Computed values

r²SCAN+rVV10 with HSE06 band edges gives the PtAl(100)/AlGaN$_2$(110) [wurtzite (10-10)] contact, lattice match 2 (remark: this method failed a lab check: a barrier's change between two metals on one substrate) a Schottky barrier height for electrons of 2.08 eV and a Schottky barrier height for holes of 2.31 eV. r2SCAN meta-GGA predicts that X2-Y$_2$SiO$_5$ has a G of 63 GPa and an elastic modulus of 155 GPa. When Y2SiO5 (C2/c) is measured, the shear modulus is 47 GPa (X2, ceramic) and the Young's modulus is 123 GPa (X2, ceramic). r2SCAN meta-GGA gives Ir$_4$Zn$_2$GaAl (space group P4/mmm) a ΔH$_f$ of -0.54 eV per atom. HSE06 with spin-orbit coupling where it matters, over all directions gives TeO3 (space group P42/mnm) an electron effective mass of 0.37 m_e. HSE06+SOC predicts that the junction between Zn$_{0.5}$Cd$_{0.5}$S and In$_{0.125}$Al$_{0.875}$P (substrate: GaAs$_{0.25}$P$_{0.75}$(110)) has a valence-band offset (first layer minus the second layer) of -0.603 eV, a calculated band gap of the first layer of 2.57 eV and a calculated band gap of the second layer of 2.15 eV. r²SCAN+rVV10 with HSE06 band edges gives Fm-3m Mg2Si(111) on P-3m1 MgBe2N2(0001) a valence-band offset (film minus the substrate) of 2.33 eV and a conduction-band offset (film minus the substrate) of -2.56 eV. r²SCAN+rVV10 gives Pm-3m BaNbO3(100) on Pm-3m ScF3(100) (remark: this method failed a lab check: work of separation) a W$_{sep}$ of 0.674 J m⁻². r²SCAN+rVV10 with HSE06 band edges gives the cubic TaN(100)/Sr$_2$TiO$_4$(001) contact (remark: this method failed a lab check: a barrier's change between two metals on one substrate) a Schottky barrier height for electrons of 0.161 eV and a Schottky barrier height for holes of 3.37 eV. r²SCAN+rVV10 with HSE06 band edges gives the SrWO$_4$(112)/CaGeN$_2$(110) heterojunction, lattice match 2 a valence-band offset (film minus the substrate) of -2.34 eV and a conduction-band offset (film minus the substrate) of -0.405 eV. r²SCAN+rVV10 with HSE06 band edges gives monolayer ZrS3 on NbS2 (remark: this method failed a lab check: a barrier's change between two contacts, against spectra) a Schottky barrier height for electrons of 1.44 eV and a Schottky barrier height for holes of 0.587 eV. r²SCAN+rVV10 gives Fm-3m ZrN(100) on P4/mmm TiAlN2(110) [rock salt (100)], fit 2 a W$_{sep}$ of 1.30 J m⁻², a minimum distance across the interface d$_{min}$ of 2.00 Å and a work function of the film minus that of the substrate of -0.360 eV. r²SCAN+rVV10 gives NaF(100) grown on K$_2$PdCl$_4$(001) a W$_{sep}$ of 0.194 J m⁻², a minimum distance across the interface d$_{min}$ of 2.66 Å and an interface dipole potential of 0.928 eV. r²SCAN+rVV10 predicts that cubic TaN(100) grown on KMgF$_3$(100) (remark: this method failed a lab check: work of separation) has a W$_{sep}$ of 0.688 J m⁻². HSE06+SOC gives the junction between Zn$_{0.4375}$Cd$_{0.5625}$Se and Zn$_{0.375}$Mg$_{0.625}$Se (substrate: InP(001)) a conduction-band offset (second layer minus the first layer) of 0.745 eV, a valence-band offset (first layer minus the second layer) of 0.479 eV, a calculated band gap of the first layer of 1.68 eV and a calculated band gap of the second layer of 2.91 eV. r²SCAN+rVV10 predicts that F-43m GaP(110) on F-43m LuNiSb(110) has a W$_{sep}$ of 1.52 J m⁻², a minimum distance across the interface d$_{min}$ of 2.29 Å and an interface dipole potential of 0.884 eV. r²SCAN+rVV10 predicts that Li$_2$S(111) grown on AgInS$_2$(101), lattice match 2 has a W$_{sep}$ of 0.457 J m⁻², a minimum distance across the interface d$_{min}$ of 2.31 Å and an interface dipole potential of -1.94 eV. r²SCAN+rVV10 with HSE06 band edges gives the Co$_2$MnSi(110)/SrHfO$_3$(001) contact (remark: this method failed a lab check: a barrier's change between two metals on one substrate) a Schottky barrier height for electrons of 1.88 eV and a Schottky barrier height for holes of 3.86 eV. r²SCAN+rVV10 with HSE06 band edges predicts that F-43m GaP(110) on P21/c La2Si2O7(011) has a valence-band offset (film minus the substrate) of 2.31 eV and a conduction-band offset (film minus the substrate) of -2.43 eV. r²SCAN+rVV10 predicts that RbDyS$_2$(0001) grown on t-ZrO$_2$(101) has a W$_{sep}$ of 0.185 J m⁻², a minimum distance across the interface d$_{min}$ of 3.04 Å and an interface dipole potential of -0.742 eV. r²SCAN+rVV10 predicts that Pnma HfSi(110) on Fd-3m C(100), fit 3 (remark: this method failed a lab check: work of separation) has a W$_{sep}$ of 3.08 J m⁻². r²SCAN+rVV10 gives P63/mmc TaS2(0001) on Fdd2 Y3Ge5(001) a W$_{sep}$ of 0.847 J m⁻², a minimum distance across the interface d$_{min}$ of 2.31 Å and a work function of the film minus that of the substrate of 1.75 eV. r²SCAN+rVV10 with HSE06 band edges predicts that the NiPS$_3$(001)/K$_3$P(10$\bar{1}$0) heterojunction has a valence-band offset (film minus the substrate) of -1.50 eV and a conduction-band offset (film minus the substrate) of 0.619 eV. r²SCAN+rVV10 with HSE06 band edges gives the Cu(100)/tetragonal BaTiO$_3$(100) contact (remark: this method failed a lab check: a barrier's change between two metals on one substrate) a Schottky barrier height for electrons of 0.120 eV and a Schottky barrier height for holes of 3.16 eV. r²SCAN+rVV10 gives LuS(100) grown on SrSnO$_3$(101), lattice match 2 (remark: this method failed a lab check: work of separation) a W$_{sep}$ of 2.97 J m⁻².